Relaxed structures from a DFT study of the reaction Si-H* + SiH2(NHtBu)2 → Si-NHtBu* + SiH3(NHtBu) (ligand's swap with surface hydrogen) on Si(100)-(2×1), with one H on each dimer atom

They can include metastable forms, forms that only their symmetry keeps from distorting, and reference structures, such as a clean host or a free molecule. Many lattices were held, and may come from another functional. Learned potentials proposed many of the starting structures, and made any amorphous part.

A slab (4 C, 33 H, 1 N and 56 Si atoms), relaxed in r2SCAN+rVV10 with the first 32 atoms held:
94
Lattice="10.8715 0 0 0 10.8715 0 0 0 30" pbc="T T F"
H 0.806 0.806 6.006
H 6.239 0.804 6
H 1.912 1.912 6.006
H 7.35 1.914 6
H 3.524 3.524 6.006
H 8.957 3.522 6
H 4.63 4.63 6.006
H 10.068 4.632 6
H 0.804 6.239 6
H 6.242 6.242 6.006
H 7.348 7.348 6.006
H 1.914 7.35 6
H 3.522 8.957 6
H 8.959 8.959 6.006
H 4.632 10.068 6
H 10.066 10.066 6.006
Si 0 0 6.928
Si 5.436 0 6.928
Si 2.718 2.718 6.928
Si 8.154 2.718 6.928
Si 0 5.436 6.928
Si 5.436 5.436 6.928
Si 2.718 8.154 6.928
Si 8.154 8.154 6.928
Si 4.077 1.359 8.287
Si 9.513 1.359 8.287
Si 1.359 4.077 8.287
Si 6.795 4.077 8.287
Si 4.077 6.795 8.287
Si 9.513 6.795 8.287
Si 1.359 9.513 8.287
Si 6.795 9.513 8.287
Si 8.132 0.022 9.645
Si 5.463 2.69 9.643
Si 10.848 2.74 9.642
Si 8.176 5.415 9.643
Si 2.696 5.458 9.64
Si 0.021 8.132 9.643
Si 5.415 8.179 9.641
Si 2.741 10.85 9.644
Si 1.352 1.355 10.918
Si 4.078 4.073 10.911
Si 6.8 6.802 10.918
Si 9.51 9.511 10.922
Si 6.798 1.356 11.089
Si 9.505 4.069 11.079
Si 1.359 6.795 11.078
Si 4.087 9.52 11.081
Si 10.861 0.002 12.241
Si 2.717 2.715 12.224
Si 5.439 5.435 12.219
Si 8.152 8.16 12.247
Si 8.158 2.707 12.494
Si 10.867 5.427 12.467
Si 2.727 8.159 12.466
Si 5.447 10.868 12.499
Si 4.001 1.44 13.724
Si 1.425 3.996 13.706
Si 6.715 4.153 13.717
Si 4.156 6.724 13.701
Si 9.44 6.854 13.716
Si 1.297 9.586 13.709
Si 9.572 1.259 13.756
Si 6.883 9.441 13.764
Si 2.212 0.505 14.936
Si 0.508 2.206 14.932
Si 4.897 3.262 14.922
Si 3.2 4.953 14.91
Si 7.649 5.933 14.938
Si 5.942 7.628 14.938
Si 10.398 8.631 14.914
Si 8.69 10.316 15.027
H 5.976 0.448 15.963
H 7.842 2.243 16.182
H 2.586 0.126 16.332
H 0.168 2.596 16.333
H 5.234 2.944 16.336
H 2.831 5.328 16.309
H 8.022 5.55 16.333
H 5.545 7.955 16.338
H 10.778 8.263 16.315
N 8.444 10.491 16.731
C 6.105 0.249 17.033
C 7.911 1.985 17.245
H 5.838 10.078 17.221
H 9.251 10.229 17.283
C 7.54 0.517 17.476
H 5.407 0.897 17.569
H 8.937 2.175 17.571
H 7.241 2.655 17.792
C 7.682 0.185 18.96
H 7.43 10.009 19.143
H 8.708 0.361 19.298
H 7.019 0.814 19.559

A slab (4 C, 33 H, 1 N and 56 Si atoms), relaxed in r2SCAN+rVV10 with the first 32 atoms held:
94
Lattice="10.8715 0 0 0 10.8715 0 0 0 30" pbc="T T F"
H 0.806 0.806 6.006
H 6.239 0.804 6
H 1.912 1.912 6.006
H 7.35 1.914 6
H 3.524 3.524 6.006
H 8.957 3.522 6
H 4.63 4.63 6.006
H 10.068 4.632 6
H 0.804 6.239 6
H 6.242 6.242 6.006
H 7.348 7.348 6.006
H 1.914 7.35 6
H 3.522 8.957 6
H 8.959 8.959 6.006
H 4.632 10.068 6
H 10.066 10.066 6.006
Si 0 0 6.928
Si 5.436 0 6.928
Si 2.718 2.718 6.928
Si 8.154 2.718 6.928
Si 0 5.436 6.928
Si 5.436 5.436 6.928
Si 2.718 8.154 6.928
Si 8.154 8.154 6.928
Si 4.077 1.359 8.287
Si 9.513 1.359 8.287
Si 1.359 4.077 8.287
Si 6.795 4.077 8.287
Si 4.077 6.795 8.287
Si 9.513 6.795 8.287
Si 1.359 9.513 8.287
Si 6.795 9.513 8.287
Si 8.131 0.022 9.644
Si 5.462 2.69 9.643
Si 10.848 2.74 9.641
Si 8.176 5.414 9.642
Si 2.696 5.458 9.64
Si 0.021 8.132 9.643
Si 5.415 8.18 9.641
Si 2.74 10.851 9.644
Si 1.351 1.356 10.919
Si 4.078 4.073 10.91
Si 6.799 6.802 10.916
Si 9.511 9.512 10.921
Si 6.798 1.356 11.088
Si 9.505 4.069 11.079
Si 1.36 6.795 11.077
Si 4.086 9.521 11.08
Si 10.86 0.002 12.242
Si 2.717 2.715 12.225
Si 5.439 5.435 12.217
Si 8.153 8.16 12.245
Si 8.159 2.706 12.493
Si 10.867 5.428 12.466
Si 2.726 8.16 12.466
Si 5.447 10.869 12.498
Si 4 1.442 13.725
Si 1.424 3.996 13.706
Si 6.715 4.153 13.714
Si 4.155 6.724 13.699
Si 9.441 6.855 13.714
Si 1.296 9.587 13.708
Si 9.568 1.259 13.759
Si 6.882 9.439 13.761
Si 2.211 0.506 14.935
Si 0.507 2.207 14.932
Si 4.898 3.265 14.92
Si 3.2 4.954 14.908
Si 7.651 5.932 14.934
Si 5.943 7.625 14.935
Si 10.397 8.631 14.915
Si 8.684 10.312 15.03
H 5.984 0.486 15.926
H 7.86 2.244 16.225
H 2.584 0.126 16.332
H 0.166 2.597 16.333
H 5.237 2.951 16.335
H 2.832 5.329 16.307
H 8.024 5.548 16.329
H 5.546 7.951 16.336
H 10.78 8.259 16.313
N 8.424 10.477 16.734
C 6.085 0.254 16.993
H 5.802 10.082 17.143
C 7.903 1.963 17.285
H 9.242 10.241 17.285
C 7.51 0.496 17.477
H 5.38 0.894 17.53
H 8.924 2.135 17.636
H 7.229 2.63 17.831
C 7.61 0.125 18.956
H 7.335 9.949 19.106
H 8.63 0.275 19.326
H 6.943 0.751 19.553

A free molecule (4 C, 13 H, 1 N and 1 Si atoms), relaxed in r2SCAN+rVV10:
19
pbc="F F F"
H -2.079 -2.019 -2.032
Si -1.265 -1.845 -0.805
H -0.29 -2.958 -0.696
H -2.164 -1.963 0.38
C 1.272 1.32 -0.63
C 0.262 0.406 0.063
C -0.688 1.243 0.928
C 0.999 -0.606 0.935
N -0.489 -0.323 -0.971
H 1.846 1.895 0.101
H 1.963 0.733 -1.239
H 0.758 2.03 -1.286
H -0.142 1.794 1.7
H -1.226 1.969 0.311
H -1.425 0.601 1.418
H 1.583 -0.09 1.7
H 1.676 -1.217 0.332
H 0.3 -1.273 1.451
H -0.89 0.301 -1.658
